At the DFT-r2SCAN level, (01-12) cleavage through a layer of interstitial H in LiTaO3 (R3c) (LiNbO3 prototype, 7.12 H/nm², i.e. 2 per primitive 2D cell, no net cell charge, cleavage between planes spaced 1.03 Å, Li-terminated versus O-terminated faces) (remark: may depend on the slab's thickness) shows a rigid separation energy in the large-separation limit of 2.360 J m-2.